1. CdRbP [P63/mmc, No. 194]: GAM Debye temperature derived from elastic moduli 219.0 K
2. Ta5Zr [Cmmm]: HSE06 Debye temperature derived from elastic moduli 248.8 K
3. ordered In0.5Ga0.5AsO4 [C2, No. 5]: MACE-MPA-0 (machine-learned potential) Debye temperature derived from elastic moduli 264.4 K
4. Sr3S2Te [P-3m1, No. 164]: PBEsol Debye temperature derived from elastic moduli 281.0 K
5. MgLiKO2 [C2/m, No. 12]: PBEsol Debye temperature derived from elastic moduli 479.1 K
6. ZnIrHfY [F-43m, No. 216]: PBEsol Debye temperature derived from elastic moduli 170.0 K
7. AlSn3Ca2 [Cm, No. 8]: PBEsol Debye temperature derived from elastic moduli 215.4 K
8. InAl3N2As2 [P3m1]: LDA Debye temperature derived from elastic moduli 391.0 K
9. Pt3Nb [P4/mmm, No. 123]: BEEF-vdW Debye temperature derived from elastic moduli 287.4 K
10. Mg3S2Se [Immm, No. 71]: r2SCAN Debye temperature derived from elastic moduli 507.1 K
11. NiRh2Ta [P4/mmm, No. 123]: PBEsol Debye temperature derived from elastic moduli 440.0 K
12. aluminum thiophosphate [I-4, No. 82]: rev-vdW-DF2 Debye temperature derived from elastic moduli 329.3 K
13. ordered AlP0.25As0.25Sb0.5 [P-4m2, No. 115]: LDA Debye temperature derived from elastic moduli 357.3 K
14. ZnHf2N [R-3m, No. 166]: PBEsol Debye temperature derived from elastic moduli 360.2 K
15. BaCaF2Br2 [P4mm]: PBEsol Debye temperature derived from elastic moduli 242.8 K
16. TiAg4Te4 [I-42m, No. 121]: PBEsol Debye temperature derived from elastic moduli 168.3 K
17. Li3Cl2At [Imm2, No. 44]: HISS Debye temperature derived from elastic moduli 173.3 K
18. Rb2ZnCdOSe2 [Cm]: SevenNet-l3i5 (machine-learned potential) Debye temperature derived from elastic moduli 177.3 K
19. AlMgSc [Imma, No. 74]: HISS Debye temperature derived from elastic moduli 527.1 K
20. AlVC2 [P3m1, No. 156]: PBEsol Debye temperature derived from elastic moduli 641.9 K
21. TaAlSn2O6 [R-3, No. 148]: PBEsol Debye temperature derived from elastic moduli 425.2 K
22. ZnAg2La [R-3m, No. 166]: PBEsol Debye temperature derived from elastic moduli 212.7 K
23. MgIn2GeO6 [R3]: PBEsol Debye temperature derived from elastic moduli 528.4 K
24. Zn2TiSb [I-4m2, No. 119]: PBEsol Debye temperature derived from elastic moduli 380.6 K